Simulation summary

A sheet of Bi4AsTe4Cl (C2/m) (2 layers) was studied in PBE+D3(BJ), where its electron affinity (EA) equals 4.7 eV. Within DFT-HSE06, a sheet of GaGeTe (R-3m) (1 layer) is found to have an electron affinity (EA) of 3.8 eV. Within PBE+D3(BJ), a 2D slab of Sb$_{2}$Se$_{2}$Te (R3m) (1 layer) (remark: doubtful) is found to have an electron affinity (EA) of 4.7 eV. Within HSE03, a (0001) slab of lithium bismuthide (Li$_{3}$Bi) (about 8 Å thick) is found to have an electron affinity (EA) of 2.0 eV. An arsenic dopant on a selenium site (As$_{Se}$) in a sheet of gallium selenide (GaSe) (1 in 18) was studied in DFT-PBE, where its electron affinity (EA) equals 5.5 eV. Within DFT-PBE, the (10-10) surface of InScO3 (P63/mmc) (6.0 Å film) is found to have an electron affinity (EA) of 4.6 eV. The (11$\bar{2}$0) surface of zinc zirconate (ZnZrO$_{3}$) (R3c) (7.9 Å film) was studied in DFT-PBEsol, where its electron affinity (EA) equals 3.3 eV. Within DFT-HSE06, the (100) surface of GST (Ge$_{2}$Sb$_{2}$Te$_{5}$) (P$\bar{1}$) (10.2 Å film) is found to have an electron affinity (EA) of 4.3 eV. The (11$\bar{2}$0) surface of InGaNAs (P3m1) (5.4 Å film) was studied in RPBE, where its electron affinity (EA) equals 4.4 eV. Within RPBE, the (11$\bar{2}$0) surface of scandium aluminate (ScAlO$_{3}$) (R3c) (5.1 Å film) is found to have an electron affinity (EA) of 2.5 eV. Within DFT-HSE06, the (010) surface of In$_{3}$PAsSb (Cm) (8.7 Å film) is found to have an electron affinity (EA) of 3.6 eV. The (100) surface of strontium chloride (SrCl$_{2}$) (Pnnm) (6.6 Å film) was studied in DFT-PBEsol, where its electron affinity (EA) equals 2.4 eV. Measurements on TiO2 (rutile, P42/mnm) find an electron affinity of 3.9 eV (approximate). The (001) surface of titanium dioxide (TiO$_{2}$) (Pnma) (9.1 Å film) was studied in DFT-PBE, where its electron affinity (EA) equals 4.1 eV. Within DFT-PBE, the (11-20) surface of Ga2AlN3 (P3m1) (9.5 Å film) is found to have an electron affinity (EA) of 3.9 eV. The (001) surface of rock-salt rubidium fluoride (14.0 Å film) was studied in HSE06@PBE, where its electron affinity (EA) equals 0.6 eV. Within DFT-r2SCAN, the (11-20) surface of SnGe (P63mc) (8.6 Å film, hydrogen-capped) is found to have an electron affinity (EA) of 3.4 eV. Within r2SCAN+D3(BJ), a sheet of Bi2Te2Se (R-3m) (2 layers) is found to have an electron affinity (EA) of 4.5 eV. Within DFT (LDA), a 2D slab of 3R-molybdenum diselenide (3 layers) (remark: doubtful) is found to have an electron affinity (EA) of 4.4 eV. The (010) surface of In4AlGaAs6 (Cm) (12.6 Å film) was studied in DFT-r2SCAN, where its electron affinity (EA) equals 4.0 eV. The (11-20) surface of AlH3 (R-3c) (9.0 Å film) was studied in PBEsol+D3(BJ), where its electron affinity (EA) equals 4.7 eV. A 2D slab of CaCdI$_{4}$ (P2/m) (3 layers) was studied in r2SCAN+rVV10, where its electron affinity (EA) equals 4.0 eV. The (10-10) surface of Zn2SSe (P63mc) (13.4 Å film) was studied in DFT (LDA), where its electron affinity (EA) equals 4.1 eV. A 2D slab of BiSbSeTe$_{2}$ was studied in DFT-PBE, where its electron affinity (EA) equals 4.5 eV. A 2D slab of alpha-lead(II) oxide (3 layers) was studied in DFT (LDA), where its electron affinity (EA) equals 2.9 eV. A 2D slab of boron arsenide (BAs) (P3m1) (4 layers) was studied in PW91 (remark: doubtful), where its electron affinity (EA) equals 4.3 eV. Within PW91, a 2D slab of BiSbTeSe$_{2}$ (remark: doubtful) is found to have an electron affinity (EA) of 4.8 eV. The (10-10) surface of wurtzite MgS (P63mc) (10.5 Å film) was studied in DFT-PBEsol, where its electron affinity (EA) equals 3.2 eV. The (100) surface of CdHgZnTe$_{3}$ (Imm2) (9.0 Å film) was studied in DFT-PBEsol, where its electron affinity (EA) equals 3.9 eV. A 2D slab of lithium hydroxide (LiOH) (P4/nmm) (3 layers) was studied in HSE06@PBE, where its electron affinity (EA) equals 0.9 eV. Within PBE0@PBE, the (100) surface of BaLiTeF (P4/nmm) (8.9 Å film) is found to have an electron affinity (EA) of 1.4 eV. A 2D slab of PbSnO$_{2}$ (Pmma) (1 layer) was studied in vdW-DF-cx, where its electron affinity (EA) equals 1.8 eV. Within DFT (LDA), the (11$\bar{2}$0) surface of CaZn$_{2}$Sb$_{2}$ (P$\bar{3}$m1) (8.7 Å film) is found to have an electron affinity (EA) of 3.5 eV.